At the r²SCAN level, Rh2Sn on O-terminated diamond(111) shows an interfacial energy σ of -0.88 J/m^2.
According to r²SCAN, an Au5Sn/diamond(110) stack has an interfacial energy σ of 4.22 J/m^2.
According to HSE06, Pt in place of Er at the interface of Er3Si5(11-21) on Si(001) (1.69×10¹⁴ per cm²) (remark: another sort of site lies lower; a coarse k-mesh; an idealized interface; the same calculation in r2SCAN failed its lab check) has a Schottky barrier height change for electrons relative to the clean interface of 0.08 eV.
At the r²SCAN+rVV10 level, P63/mmc Ta2GaC(0001) on R-3m RbHoO2(0001) (remark: this method failed a lab check: work of separation) shows a work of separation per unit area of 0.50 J/m^2.
According to r²SCAN+rVV10 with HSE06 band edges, tin selenide (010) [Cmcm] on top of cubic gallium phosphide (110) has a hole barrier from SnSe into GaP of 1.09 eV and an electron barrier from GaP into SnSe of -0.63 eV.
At the r²SCAN+rVV10 level, tetragonal zinc tin phosphide (101) on top of tetragonal zinc germanium phosphide (101) (remark: not checked against measurements) shows a hole barrier from ZnSnP2 into ZnGeP2 of 0.05 eV and an electron barrier from ZnGeP2 into ZnSnP2 of -0.06 eV.
According to r²SCAN, an OsW gate on a-ZrO2 (remark: a learned potential made the glass; this method failed a lab check: effective work function on HfO₂) has a Φm,eff of 4.258 eV.
According to r²SCAN+rVV10, the interface between CuZn(110) and yttrium disilicate (111) (remark: this method failed a lab check: a work of adhesion's change between two substrates) has an interface separation energy of 0.72 J/m^2, an adhesion work (no more than twice the surface energy of the metal) of 0.72 J/m^2 and a Young's contact angle of 124 °.
At the HSE06+SOC level, GaAs0.5Sb0.5/In0.25Ga0.75As on InP(001) shows an electron barrier from GaAs0.5Sb0.5 into In0.25Ga0.75As of -0.398 eV, a hole barrier from GaAs0.5Sb0.5 into In0.25Ga0.75As of 0.265 eV, a calculated energy gap of GaAs0.5Sb0.5 of 0.741 eV and a calculated energy gap of In0.25Ga0.75As of 0.609 eV.
At the r²SCAN+rVV10 level, tetragonal zirconium dihydride (101) grown on tetragonal Ba4As2O(101) (remark: this method failed a lab check: work of separation) shows a work of separation per unit area of 0.86 J/m^2.
At the r²SCAN+rVV10 level, Pnma PtSi(101) on Pm-3m KMgH3(110) (remark: this method failed a lab check: work of separation) shows a work of separation per unit area of 1.74 J/m^2.
According to r²SCAN+rVV10 with HSE06 band edges, MoS2 on ZrS3 (remark: this method failed a lab check: barrier for holes) has a hole barrier from ZrS3 into MoS2 of -0.377 eV.
At the r²SCAN level, a copper monotelluride/β-Ga2O3(001) stack shows an interfacial energy σ of 1.52 J/m^2.
According to r²SCAN+rVV10, tetragonal barium tritelluride (001) grown on cubic copper tantalum sulfide (100) has a smallest cross-interface atomic separation of 2.68 Å.
According to r²SCAN+rVV10 with HSE06 band edges, cubic boron arsenide (110) on top of half-Heusler HoAuSn(110) (remark: 4f levels left out) has a hole barrier from BAs into HoAuSn of -0.50 eV and an electron barrier from HoAuSn into BAs of 1.22 eV.
At the r²SCAN+rVV10 with HSE06 band edges level, cubic magnesium ditelluride (100) on top of cubic strontium sulfide (100) shows a hole barrier from MgTe2 into SrS of 0.47 eV and an electron barrier from SrS into MgTe2 of -1.20 eV.